First-principles data

Formula; Space group; System; Theory; Mean tensile surface stress (τ_11 + τ_22)/2 [N/m]
Sc₂WMn₃(001); C2/m; terminated by half a layer of Mn, with Sc beneath; DFT (r2SCAN); 1.2
Heusler Ni2TiGa; Fm-3m; (100) surface, ending in half a plane of Ni over TiGa; DFT (r2SCAN); 2.5
Ag₂CdGeO₄(110); I-4; terminated by half a layer of AgCd, with O and O beneath; DFT (r2SCAN); 0.7
BiZnF₆(0001); P-31c; terminated by half a layer of Zn, with 3 F beneath; DFT (r2SCAN); 0.8
C15 TaV₂(100); -; terminated by half a layer of V, with Ta beneath; DFT (r2SCAN); 2.9
YRhSi(001); Pnma; Y-terminated, with Si beneath; DFT (r2SCAN); 2.0
ytterbium oxyselenide (Yb₂O₂Se); P-3m1; (10-10)-oriented surface, terminated by half a layer of Se, with YbO beneath; DFT (r2SCAN); 0.1
V7O13; P-1; (103) surface, ending in 2 O over O, O and O; DFT (r2SCAN); 1.6